formula; case; theory; remark; result
β-Si3N4(0001) (NH2: 6.0/nm², NH: 6.0/nm²); "reaction Ta-N-H* + BCl3 → Ta-N-BCl2* + HCl (next cycle's ligand exchange; following N-H* + TaCl5 → N-TaCl4* + HCl and then N-TaCl4* + NH3 → N-TaCl3(NH2)* + HCl and then N-TaCl3(NH2)* + NH3 → N-TaCl2(NH2)2* + HCl and then N-TaCl2(NH2)2* + NH3 → N-TaCl(NH2)3* + HCl and then N-TaCl(NH2)3* + NH3 → N-Ta(NH2)4* + HCl; the grafted Ta is bonded to one NH of the surface), 1.50 nm² cell"; RPBE//r²SCAN+rVV10; r2SCAN+rVV10 missed its lab check on barriers; "energy barrier relative to the adsorbed reactants 0.95 eV; energy of the activated complex with the isolated reactants taken as zero -0.10 eV; reverse barrier from an intermediate 0.85 eV; overall barrier Eb (biggest climb from any state to a downstream state, up to and including desorption) 0.95 eV"
alpha-cristobalite SiO2 (101) surface, single silanol coverage 4.9 /nm²; "reaction O-Sb(NMe2)2* + H2S → O-Sb(NMe2)(SH)* + HNMe2 (co-reactant's ligand exchange; following O-H* + Sb(NMe2)3 → O-Sb(NMe2)2* + HNMe2; the grafted Sb is bonded to one O of the surface), 1.63 nm² cell"; rev-vdW-DF2//r²SCAN+rVV10; r2SCAN+rVV10 missed its lab check on barriers; "activation barrier relative to the adsorbed state 0.31 eV; ΔE‡ measured from the infinitely separated reactants -0.12 eV; reverse activation energy from the adsorbed products 0.71 eV; max(Ej − Ei) over all states i and later states j of the reaction path, including the desorbed state 0.42 eV"
chlorine-covered germanium (111) surface; "reaction P(SiH3)3(g) + Cl* → P(SiH3)2* + SiH3Cl(g) (exchange with a surface group; the two bonds swap partners) at a surface Ge atom, 1.25 nm² cell"; HSE06-D3(BJ)//r²SCAN+rVV10 with a CCSD(T) cluster correction; "not checked against measurements; a higher saddle may lie on the way; the saddle covers only part of the step"; "activation barrier relative to the adsorbed state 1.97 eV; ΔE‡ measured from the infinitely separated reactants 1.55 eV; reverse activation energy from the adsorbed products 1.97 eV; max(Ej − Ei) over all states i and later states j of the reaction path, including the desorbed state 1.97 eV"
non-crystalline Al2O3 with 7.2 F atoms per square nanometre; ligand transfer F* + Al(C2H5)3 → C2H5* + AlF(C2H5)2, which hands C2H5 to a top Al atom (originally bonded to 2 O and 2 F), 1.11 nm² cell; ωB97M-V//r²SCAN+rVV10; "r2SCAN+rVV10 missed its lab check on barriers; a higher saddle may lie on the way; one patch of a glass that a learned potential made; the surface is metastable, as it has a lower form"; "activation barrier relative to the adsorbed state 0.60 eV; relative energy of the transition state, with the separated reactants as zero -1.18 eV; reverse activation energy from the adsorbed products 0.19 eV"
H-terminated InN(0001) apart from the reaction site; "reaction H2O(g) + C2H5* → OH* + C2H6(g) (exchange with a surface group; the molecule's H atom bonds to the surface group's C atom, and the rest of the molecule stays on the surface) at a surface In atom, H on three top atoms in four, a neighbouring In bears H, 1.30 nm² cell"; RPBE//r²SCAN+rVV10; not checked against measurements; "activation barrier relative to the adsorbed state 0.82 eV; ΔE‡ measured from the infinitely separated reactants 0.27 eV; reverse activation energy from the adsorbed products 1.06 eV"
m-HfO2(-111) surface with mixed hydroxylation, 2.3 bridging and 2.3 terminal OH per nm²; "reaction O-H* + O-Sn(NMe2)3* → (O)2Sn(NMe2)2* + HNMe2 (later ligand exchange; following O-H* + Sn(NMe2)4 → O-Sn(NMe2)3* + HNMe2; the grafted Sn is bonded to two O of the surface), 1.31 nm² cell"; rev-vdW-DF2//r²SCAN+rVV10; r2SCAN+rVV10 missed its lab check on barriers; "Ea 1.01 eV; reverse activation energy from the adsorbed products 0.39 eV"
amorphous Hf2Si2O5N2; reaction Hf-O + NH3 → Hf-NH2 + H-O of one molecule with one Hf-O bond, at the bond with the lowest transition state found; PBE0-D3(BJ) on r²SCAN+rVV10 geometries; "barely checked against measurements; a learned potential made the glass; probably about 0.2 eV too low, to judge by coupled cluster on molecules; the search is unsure in glasses with a metal; includes the molecule's move from another atom, where it may react more easily"; reaction barrier measured from the molecule's most stable state beside the bond 0.35 eV
pristine amorphous InGaZnO4; reaction SiCl4 → SiCl3* + Cl* (dissociative adsorption), 1.16 nm² cell; rev-vdW-DF2//r²SCAN+rVV10; "r2SCAN+rVV10 missed its lab check on barriers; one patch of a glass that a learned potential made"; "energy barrier relative to the adsorbed reactants 0.24 eV; energy of the activated complex with the isolated reactants taken as zero -0.64 eV; Ea (reverse) 1.87 eV; effective barrier (largest climb from any state to a later one along the reaction path) 0.24 eV"
amorphous HfSiO4; reaction Si-O + H2S → Si-SH + H-O of one molecule with one Si-O bond, at the bond with the lowest transition state found; rev-vdW-DF2 on r²SCAN+rVV10 geometries; "barely checked against measurements; a learned potential made the glass; probably about 0.2 eV too low, to judge by coupled cluster on molecules; the search is unsure in glasses with a metal; the molecule may have easier ways to react; the attacked bond doesn't fully break; a higher saddle may lie on the way; includes the molecule's move from another atom, where it may react more easily"; reaction barrier measured from the molecule's most stable state beside the bond 0.57 eV
otherwise H-terminated Ge(001)-(2×1); reaction H* + Br* → HBr(g) (recombinative desorption) at the two atoms of one dimer (Ge-H and Sn-Br), 2.56 nm² cell; rev-vdW-DF2//r²SCAN+rVV10; "r2SCAN+rVV10 missed its lab check on barriers; no saddle was found"; Ea 1.74 eV
organosilicate glass (SiCOH) with CH2 as a quarter of its bridges (modelled as Si32C16O48H32); reaction Si-C + CH3OH → Si-OCH3 + H-C of one molecule with one Si-C bond, at the bond with the lowest transition state found; PBE0-D3(BJ) on r²SCAN+rVV10 geometries; "barely checked against measurements; the glass is a bond-switching model; probably about 0.2 eV too low, to judge by coupled cluster on molecules"; reaction barrier measured from the molecule's most stable state beside the bond 1.81 eV
otherwise H-terminated Si(001)-(2×1); "reaction AsHC(CH3)3* → AsH2* + CH2C(CH3)2(g) (β-hydride elimination; the group's β H atom goes to the As atom that bore the alkyl) at the two atoms of one dimer (Si-AsHC(CH3)3 and Si-H), 2.36 nm² cell"; rev-vdW-DF2//r²SCAN+rVV10; "not checked against measurements; a lower path may exist; a spin crossing wasn't calculated; a structure isn't fully relaxed; its electronic state is in doubt; the saddle may be that of another motion"; "Ea 2.22 eV; reverse activation energy from the adsorbed products 1.37 eV"
θ-TaN(0001), with a full layer of NH in the places of the next N; "reaction N-TaCl4* + NH2 → N-TaCl3(NH2)* + Cl (ligand's substitution by a radical; following N-H* + TaCl5 → N-TaCl4* + HCl; the grafted Ta is bonded to one N of the surface), 0.89 nm² cell"; r²SCAN+rVV10; "not checked against measurements; its electronic state is in doubt"; "activation barrier relative to the adsorbed state 0.37 eV; ΔE‡ measured from the infinitely separated reactants -0.73 eV; reverse activation energy from the adsorbed products 1.01 eV; max(Ej − Ei) over all states i and later states j of the reaction path, including the desorbed state 2.19 eV"
4H-SiC(000-1) slab whose top-layer C atoms are each capped with a single H; etch step H2O2(g) → H2O (near the surface, with no covalent bond to it) + O (on the site's neighbour Si and a further C), with the surface's Si-C parted (the first reaction of H2O2 near the C-Si back bond of (*Si)3CH), 0.98 nm² cell; rev-vdW-DF2//r²SCAN+rVV10; "r2SCAN+rVV10 missed its lab check on barriers; a structure isn't fully relaxed; another bond may react more easily; on the hexagonally stacked one of this polytype's two terraces"; "activation barrier relative to the adsorbed reactants 1.50 eV; transition-state energy minus the sum of the isolated reactant energies 1.29 eV; Ea (reverse) 3.30 eV; effective barrier (largest energy rise from an earlier to a later state along the pathway) 1.50 eV"
otherwise clean (2×4)-reconstructed (001) surface of GaP with mixed dimers; "reaction AsH3(g) + CH3* → AsH2* + CH4(g) (exchange with a surface group; the molecule's H atom bonds to the surface group's C atom, and the rest of the molecule stays on the surface) at a surface Ga atom, a neighbouring P bears H, 2.36 nm² cell"; HSE06-D3(BJ)//r²SCAN+rVV10; "not checked against measurements; the barrier may be largely the molecule's release from another site"; "activation barrier relative to the adsorbed state 1.72 eV; ΔE‡ measured from the infinitely separated reactants 1.00 eV; reverse activation energy from the adsorbed products 1.92 eV"
clean TiN(100) surface; "etch step *NH2 + *NH → *N + NH3(g) (NH3 forming from NH2 and a neighbouring NH; once the site has reacted with 3 HF), 1.16 nm² cell"; RPBE//r²SCAN+rVV10; "not checked against measurements; a higher saddle may lie on the way; its electronic state is in doubt; the initial surface may have a lower form; the reference surface relaxed to a lower form; the saddle covers only a later part of the step"; Ea 0.68 eV
clean ZrN(100) surface; "etch step *NH2 + *NH → *N + NH3(g) (NH3 forming from NH2 and a neighbouring NH; once the site has reacted with 3 HF), 1.36 nm² cell"; rev-vdW-DF2//r²SCAN+rVV10; "not checked against measurements; a higher saddle may lie on the way; its electronic state is in doubt; the initial surface may have a lower form; the saddle covers only a later part of the step"; Ea 0.61 eV
clean SrO-terminated (001) surface of tetragonal SrTiO3; etch step SF6(g) → 2 F (each on 2 Sr) + SF4 (on 1 Sr), where the SF4 is held only through its F, with no bond from its S to the surface (SF6 breaking its S-F bond), 1.21 nm² cell; RPBE//r²SCAN+rVV10; "not checked against measurements; a spin crossing wasn't calculated"; "activation barrier relative to the adsorbed state 0.06 eV; relative energy of the transition state, with the separated reactants as zero 0.19 eV; Eb,rev 1.29 eV; overall activation energy, taken as the largest climb from any state to a later one 0.19 eV"
non-crystalline Zn2SiO4; reaction Si-O + NH3 → Si-NH2 + H-O of one molecule with one Si-O bond, at the bond with the lowest transition state found; r²SCAN on r²SCAN+rVV10 geometries; "barely checked against measurements; a learned potential made the glass; probably about 0.2 eV too low, to judge by coupled cluster on molecules; the search is unsure in glasses with a metal; includes the molecule's move from another atom, where it may react more easily"; reaction barrier measured from the molecule's most stable state beside the bond 1.11 eV
amorphous Si2N2O with 1.7 NH2, 3.4 OH and 3.4 NH per nm²; etch step (*N)(*O)2Si(NH2) + H2O(g) → (*N)(*O)Si(NH2)(OH) + *OH (H2O breaking the Si-O back bond), at the Si that starts bonded to O at 1.63, O at 1.64, N at 1.71 and N at 1.72 Å, whose 1.63 Å bond breaks, 1.18 nm² cell; r²SCAN+rVV10; "this method missed its lab check on barriers; a higher saddle may lie on the way; its edge-sharing tetrahedra may be unusually reactive; one patch of a glass that a learned potential made; one site of one small amorphous model; the surface is metastable, as it has a lower form"; "activation barrier relative to the adsorbed reactants 1.53 eV; transition-state energy minus the sum of the isolated reactant energies 0.62 eV; Ea (reverse) 0.41 eV"
amorphous AlN; reaction Al-N + H2S → Al-SH + H-N of one molecule with one Al-N bond, at the bond with the lowest transition state found; r²SCAN on r²SCAN+rVV10 geometries; "barely checked against measurements; a learned potential made the glass; probably about 0.2 eV too low, to judge by coupled cluster on molecules; the search is unsure in glasses with a metal; the molecule may have easier ways to react; the attacked bond doesn't fully break"; reaction barrier measured from the molecule's most stable state beside the bond 0.59 eV
clean InAs(110) surface; "etch step *InF + F2(g) → *InF-F + F (on 1 As), where F is shared with In (F2 splitting its F-F bond; once the site has reacted with 1 F2), 1.57 nm² cell"; RPBE//r²SCAN+rVV10; "not checked against measurements; a barrierless path may exist; a higher saddle may lie on the way; a lower path may exist; the saddle covers only a later part of the step"; "transition-state energy relative to the initial state of the path 0.26 eV; relative energy of the transition state, with the separated reactants as zero -4.90 eV"
otherwise H-terminated Si(110); "reaction SnH3* + H* → SnH2* + H2(g) (elimination from an adsorbed fragment; the group's H leaves with the other site's H) at two bonded surface atoms (Ge-SnH3 and Ge-H), 1.25 nm² cell"; RPBE//r²SCAN+rVV10; not checked against measurements; Ea 1.35 eV
Nb(110) with 0.8×10¹⁴ Br/cm² on its terrace; etch step *NbBr2 + *Br → NbBr3(g) (the Nb is an adatom, and takes Br from the terrace), 1.23 nm² cell; rev-vdW-DF2//r²SCAN+rVV10; "not checked against measurements; a higher saddle may lie on the way"; "Ea 0.41 eV; reverse activation energy from the adsorbed products 0.03 eV"